DFT results

Nb2WGe6 in C222 by PET-OMAD-S (machine-learned potential) → G_VRH 105.8 GPa, Young's modulus E in the Hill approximation 259.5 GPa, maximum zone-centre vibrational frequency of the computational cell 261.5 cm-1, Poisson's ratio (Voigt–Reuss–Hill average) 0.227, aggregate compressional wave velocity VP 5.590 km s⁻¹, polycrystalline transverse sound velocity 3.323 km s⁻¹
IrPt3Si4 in Pm by PET-OMat-S (machine-learned potential) → G_VRH 78.41 GPa, Young's modulus E in the Hill approximation 206.5 GPa, Poisson's ratio (Voigt–Reuss–Hill average) 0.317
Ni8Al in I4/mmm by PET-OMat-S (machine-learned potential) → G_VRH 87.12 GPa, Young's modulus E in the Hill approximation 227.7 GPa, elastic modulus C11 342.1 GPa, elastic modulus C12 85.07 GPa, elastic modulus C13 162.3 GPa, elastic modulus C33 263.6 GPa
RhPtPd2Ga2 in Pmc21 by PET-MAD-S 1.6 (machine-learned potential) → G_VRH 58.90 GPa, Young's modulus E in the Hill approximation 158.4 GPa, Poisson's ratio (Voigt–Reuss–Hill average) 0.345, aggregate compressional wave velocity VP 4.465 km s⁻¹, polycrystalline transverse sound velocity 2.173 km s⁻¹, elastic Debye temperature θD 298.6 K
Ru4IrNiAl4 in P4mm by SevenNet-0 (machine-learned potential) → G_VRH 56.51 GPa, Young's modulus E in the Hill approximation 155.2 GPa, elastic modulus C11 232.4 GPa, elastic modulus C12 169.1 GPa, elastic modulus C13 191.5 GPa, elastic modulus C33 316.6 GPa
YAgPb2S4 in P2/m by MACE-MPA-0 (machine-learned potential) → G_VRH 20.58 GPa, Young's modulus E in the Hill approximation 55.18 GPa, maximum zone-centre vibrational frequency of the computational cell 253.6 cm-1, Poisson's ratio (Voigt–Reuss–Hill average) 0.341, aggregate compressional wave velocity VP 3.677 km s⁻¹, polycrystalline transverse sound velocity 1.807 km s⁻¹
CrRh in P4/mmm by MACE-MPA-0 (machine-learned potential) → G_VRH 125.7 GPa, Young's modulus E in the Hill approximation 307.3 GPa, elastic modulus C11 353.0 GPa, elastic modulus C12 31.04 GPa, elastic modulus C13 139.6 GPa, elastic modulus C33 360.0 GPa
ordered InP0.4As0.6 in C2 by DFT (PBEsol) → G_VRH 28.26 GPa, Young's modulus E in the Hill approximation 73.17 GPa, Poisson's ratio (Voigt–Reuss–Hill average) 0.294, Vickers hardness (empirical model) 4.268 GPa, aggregate compressional wave velocity VP 4.284 km s⁻¹, polycrystalline transverse sound velocity 2.312 km s⁻¹
Mn3NiSe6 in R-3 by MACE-MPA-0 (machine-learned potential) → G_VRH 20.33 GPa, Young's modulus E in the Hill approximation 52.82 GPa, elastic modulus C11 81.94 GPa, elastic modulus C12 27.88 GPa, elastic modulus C13 29.77 GPa, elastic modulus C33 59.48 GPa
chalcopyrite zinc germanium diarsenide by MACE-MPA-0 (machine-learned potential) → G_VRH 27.37 GPa, Young's modulus E in the Hill approximation 71.77 GPa, elastic modulus C11 88.96 GPa, elastic modulus C12 52.32 GPa, elastic modulus C13 51.23 GPa, elastic modulus C33 83.14 GPa
Ta5Co in Cmmm by PET-OMat-S (machine-learned potential) → G_VRH 49.62 GPa, Young's modulus E in the Hill approximation 137.0 GPa, Poisson's ratio (Voigt–Reuss–Hill average) 0.381, aggregate compressional wave velocity VP 4.047 km s⁻¹, polycrystalline transverse sound velocity 1.777 km s⁻¹, elastic Debye temperature θD 232.4 K
PdPtGe in I-4m2 by PET-MAD-S 1.6 (machine-learned potential) → G_VRH 39.58 GPa, Young's modulus E in the Hill approximation 109.9 GPa, elastic modulus C11 210.8 GPa, elastic modulus C12 148.8 GPa, elastic modulus C13 150.6 GPa, elastic modulus C33 172.3 GPa
HfPd2Ag in P4/mmm by PET-OMat-S (machine-learned potential) → G_VRH 40.62 GPa, Young's modulus E in the Hill approximation 111.1 GPa, elastic modulus C11 172.9 GPa, elastic modulus C12 156.1 GPa, elastic modulus C13 93.08 GPa, elastic modulus C33 225.6 GPa
Ag3PSe4 in Pmn21 by r2SCAN meta-GGA → G_VRH 12.66 GPa, Young's modulus E in the Hill approximation 34.54 GPa, Poisson's ratio (Voigt–Reuss–Hill average) 0.365, aggregate compressional wave velocity VP 3.223 km s⁻¹, polycrystalline transverse sound velocity 1.488 km s⁻¹, elastic Debye temperature θD 172.2 K
Zr4NiZn3 in P4/mmm by SevenNet-0 (machine-learned potential) → G_VRH 14.32 GPa, Young's modulus E in the Hill approximation 41.20 GPa, elastic modulus C11 120.8 GPa, elastic modulus C12 113.2 GPa, elastic modulus C13 108.9 GPa, elastic modulus C33 112.1 GPa
BaVRuO6 in P312 by DFT (PBEsol) (remark: not the ground state) → G_VRH 36.14 GPa, Young's modulus E in the Hill approximation 96.75 GPa, elastic modulus C11 198.9 GPa, elastic modulus C12 107.4 GPa, elastic modulus C13 61.10 GPa, elastic modulus C33 108.4 GPa